First-principles data

TaZr$_{2}$W$_{3}$C$_{3}$ in P3m1 / HSEsol / calculated band-gap energy: 0.00 eV
Sr$_{6}$Ca$_{2}$N$_{4}$Se in R3m, +1.6% (0001) biaxial strain, out-of-plane dimension fixed / SCAN+rVV10 / calculated band-gap energy: 0.52 eV
SrZn$_{3}$Al in I4mm / optPBE-vdW / calculated band-gap energy: 0.00 eV
TaNbCo$_{6}$ in Fm$\bar{3}$m, (110) biaxial strain, ε = +1% / r2SCAN+rVV10 / calculated band-gap energy: 0.00 eV
Y$_{2}$GeO$_{5}$ in Cmc2$_{1}$, (001) biaxial strain, ε = -1% / r2SCAN+rVV10 / calculated band-gap energy: 2.85 eV
Cu$_{2}$Ga$_{2}$SO$_{3}$ in Cm / GW (G₀W₀@HSE06) / calculated band-gap energy: 1.99 eV
Hf$_{4}$AsSnN$_{2}$ in P$\bar{6}$m2, in the Hf$_{4}$AuSnN$_{2}$ lattice / WC / calculated band-gap energy: 0.00 eV
B$_{2}$PSb in R3m, (11$\bar{2}$0) biaxial strain, ε = +3% / HSE / calculated band-gap energy: 0.70 eV